{"formula": "Sr2Ni", "sg": "C2/m", "xc": "r2SCAN+rVV10", "log moment slope with log volume": 0.66, "hydrostatic bulk modulus [GPa]": 13.4}
{"formula": "MgRhGa", "sg": "I4mm, no. 107", "xc": "DFT-r2SCAN", "log moment slope with log volume": 1.86, "hydrostatic bulk modulus [GPa]": 96.4}
{"formula": "YMn4Al8", "sg": "I4/mmm, no. 139", "xc": "DFT-r2SCAN", "log moment slope with log volume": 1.44, "hydrostatic bulk modulus [GPa]": 95.5}
{"formula": "Rh2NiSb", "sg": "I4/mmm", "xc": "DFT-r2SCAN", "log moment slope with log volume": 2.11, "hydrostatic bulk modulus [GPa]": 207}
{"formula": "hcp Lu", "xc": "DFT-r2SCAN", "log moment slope with log volume": 0.10, "hydrostatic bulk modulus [GPa]": 48.7, "experimental value": "bulk modulus 47.4 GPa (298 K)"}
{"formula": "MoCr4", "sg": "I4/m, no. 87", "xc": "DFT-r2SCAN", "log moment slope with log volume": 2.20, "hydrostatic bulk modulus [GPa]": 120}
{"formula": "FeRh5Pd2", "sg": "I4/mmm, no. 139", "xc": "DFT-r2SCAN", "log moment slope with log volume": 1.42, "hydrostatic bulk modulus [GPa]": 232}
{"formula": "Y8CoGa2", "sg": "C2/m, no. 12", "xc": "DFT-r2SCAN", "log moment slope with log volume": 1.63, "hydrostatic bulk modulus [GPa]": 50.6}
{"formula": "FeNi2Pd9", "sg": "P4/mmm, no. 123", "xc": "DFT-r2SCAN", "log moment slope with log volume": 0.18, "hydrostatic bulk modulus [GPa]": 186}
{"formula": "FeCoB", "sg": "Pnma", "xc": "DFT-r2SCAN", "log moment slope with log volume": 0.76, "hydrostatic bulk modulus [GPa]": 244}
{"formula": "MnPtSe4", "sg": "C2/m, no. 12", "xc": "r2SCAN+rVV10", "log moment slope with log volume": 0.02, "hydrostatic bulk modulus [GPa]": 24.8}
{"formula": "Pt2CrSe6", "sg": "C2/m, no. 12", "xc": "r2SCAN+rVV10", "log moment slope with log volume": 0.45, "hydrostatic bulk modulus [GPa]": 44.3}
{"formula": "CoRuS4", "sg": "P21/c", "xc": "DFT-r2SCAN", "log moment slope with log volume": 1.49, "hydrostatic bulk modulus [GPa]": 141}
{"formula": "Ba2IrGa", "sg": "R3m, no. 160", "xc": "r2SCAN+rVV10", "log moment slope with log volume": -3.18, "hydrostatic bulk modulus [GPa]": 17.8}
{"formula": "CrRh3", "sg": "Pm-3m, no. 221", "xc": "DFT-r2SCAN", "log moment slope with log volume": 1.18, "hydrostatic bulk modulus [GPa]": 241}
{"formula": "Pd3Ag", "sg": "Pm-3m, no. 221", "xc": "DFT-r2SCAN", "log moment slope with log volume": 7.73, "hydrostatic bulk modulus [GPa]": 158}
{"formula": "NiInO3", "sg": "Pnma", "xc": "r2SCAN+U", "log moment slope with log volume": 1.28, "hydrostatic bulk modulus [GPa]": 183}
{"formula": "WFeB4", "sg": "P-6m2, no. 187", "xc": "DFT-r2SCAN", "log moment slope with log volume": 4.71, "hydrostatic bulk modulus [GPa]": 241}
{"formula": "MnPt8", "sg": "I4/mmm", "xc": "DFT-r2SCAN", "log moment slope with log volume": 0.83, "hydrostatic bulk modulus [GPa]": 250}
{"formula": "Sr4ScMoO8", "sg": "P2/m, no. 10", "xc": "r2SCAN+U", "log moment slope with log volume": 0.18, "hydrostatic bulk modulus [GPa]": 130}
{"formula": "FeCo5", "sg": "P-62m, no. 189", "xc": "DFT-r2SCAN", "log moment slope with log volume": 0.53, "hydrostatic bulk modulus [GPa]": 215}
{"formula": "Sc2Zr3C4", "sg": "C2/m", "xc": "DFT-r2SCAN", "log moment slope with log volume": 4.75, "hydrostatic bulk modulus [GPa]": 157}
{"formula": "TiNbCo", "sg": "Cmcm, no. 63", "xc": "DFT-r2SCAN", "log moment slope with log volume": 1.65, "hydrostatic bulk modulus [GPa]": 164}
{"formula": "Y5Mg4Zr", "sg": "P4/mmm, no. 123", "xc": "DFT-r2SCAN", "log moment slope with log volume": 1.49, "hydrostatic bulk modulus [GPa]": 45.7}